According to Boltzmann equation in r²SCAN+rVV10, with Bi's mass set to 121.8, tetragonal AlBi3In2 (I-4m2) (temperature: 300, mass of: Bi, mass: 121.8) has an average phonon linewidth-to-frequency ratio at 300 K from the r2SCAN Boltzmann transport equation with the mass of one element modified of 1.25 %, a share of κ_lat due to interband phonon tunnelling at 300 K (r2SCAN, Boltzmann equation, mass substitution on one element) of 1.30 %, a four-phonon scattering fraction for heat-carrying modes at 300 K from the Boltzmann transport equation with r2SCAN and an altered atomic mass for one element of 34.4 % and a Λ50 at 300 K (phonon BTE, r2SCAN, mass of one element changed) of 84.5 nm.

According to Boltzmann equation in r²SCAN, with Hg's mass set to 40, monoclinic Gd2HgO4 (C2/m) (temperature: 300, mass of: Hg, mass: 40.0) has an average phonon linewidth-to-frequency ratio at 300 K from the r2SCAN Boltzmann transport equation with the mass of one element modified of 2.17 %, a share of κ_lat due to interband phonon tunnelling at 300 K (r2SCAN, Boltzmann equation, mass substitution on one element) of 5.11 %, a four-phonon scattering fraction for heat-carrying modes at 300 K from the Boltzmann transport equation with r2SCAN and an altered atomic mass for one element of 5.4 % and a Λ50 at 300 K (phonon BTE, r2SCAN, mass of one element changed) of 57.1 nm.

According to Boltzmann equation in r²SCAN, with S's mass set to 128, rhombohedral SSc2Si (R-3m) (temperature: 300, grain: 20, mass of: S, mass: 128.0) has an average phonon linewidth-to-frequency ratio at 300 K from the r2SCAN Boltzmann transport equation with the mass of one element modified of 0.83 %, a share of κ_lat due to interband phonon tunnelling at 300 K (r2SCAN, Boltzmann equation, mass substitution on one element) of 1.03 %, a four-phonon scattering fraction for heat-carrying modes at 300 K from the Boltzmann transport equation with r2SCAN and an altered atomic mass for one element of 6.6 % and a Λ50 at 300 K (phonon BTE, r2SCAN, mass of one element changed) of 24.7 nm.

At the Boltzmann equation in r²SCAN+rVV10, with Hg's mass set to 112.4 level, tetragonal Hg4MgTe5 (I-4m2) (temperature: 300, mass of: Hg, mass: 112.4) shows an average phonon linewidth-to-frequency ratio at 300 K from the r2SCAN Boltzmann transport equation with the mass of one element modified of 10.43 %.

According to Boltzmann equation in r²SCAN+rVV10, with Hg's mass set to 65.4, monoclinic HgO4Ru (P2/c) (temperature: 300, mass of: Hg, mass: 65.4) has an average phonon linewidth-to-frequency ratio at 300 K from the r2SCAN Boltzmann transport equation with the mass of one element modified of 2.71 %, a share of κ_lat due to interband phonon tunnelling at 300 K (r2SCAN, Boltzmann equation, mass substitution on one element) of 7.21 %, a four-phonon scattering fraction for heat-carrying modes at 300 K from the Boltzmann transport equation with r2SCAN and an altered atomic mass for one element of 9.3 % and a Λ50 at 300 K (phonon BTE, r2SCAN, mass of one element changed) of 13.5 nm.

At the Boltzmann equation in r²SCAN, with Pt's mass set to 95.6 level, rhombohedral F6NiPt (R-3) (temperature: 300, mass of: Pt, mass: 95.6) shows an average phonon linewidth-to-frequency ratio at 300 K from the r2SCAN Boltzmann transport equation with the mass of one element modified of 2.20 %, a share of κ_lat due to interband phonon tunnelling at 300 K (r2SCAN, Boltzmann equation, mass substitution on one element) of 3.00 %, a four-phonon scattering fraction for heat-carrying modes at 300 K from the Boltzmann transport equation with r2SCAN and an altered atomic mass for one element of 8.0 % and a Λ50 at 300 K (phonon BTE, r2SCAN, mass of one element changed) of 34.9 nm.

At the Boltzmann equation in r²SCAN, with Sr's mass set to 300 level, SrPd3O6 (Cmmm) (temperature: 300, mass of: Sr, mass: 300.0) shows an average phonon linewidth-to-frequency ratio at 300 K from the r2SCAN Boltzmann transport equation with the mass of one element modified of 0.53 %, a share of κ_lat due to interband phonon tunnelling at 300 K (r2SCAN, Boltzmann equation, mass substitution on one element) of 0.48 %, a four-phonon scattering fraction for heat-carrying modes at 300 K from the Boltzmann transport equation with r2SCAN and an altered atomic mass for one element of 8.3 % and a Λ50 at 300 K (phonon BTE, r2SCAN, mass of one element changed) of 120.4 nm.